First-principles data

* Al-terminated Ni2Al3(10-11) slab with adsorbed acac, 1.93 nm² cell, acac: acetylacetonate: RPBE//rev-vdW-DF2 (remark: not checked against measurements; the surface itself rearranges; at best metastable in rev-vdW-DF2; a forced packing, past saturation) average formation energy ΔE_form per adsorbed species at 4.7 adsorbates/nm², with gaseous CH4, H2O and H2 as references 6.65 eV